DFT results

At the r²SCAN+D3(BJ) level, ZrTiTe4 (C2/m) shows a shortest distance from Ti to its first shell of neighbours of 2.792 Å and a longest distance from Ti to its first shell of neighbours of 2.795 Å.
At the r²SCAN level, Sc4TiVNi6 (C2/m, No. 12) shows a shortest distance from Ti to its first shell of neighbours of 2.441 Å and a longest distance from Ti to its first shell of neighbours of 2.602 Å.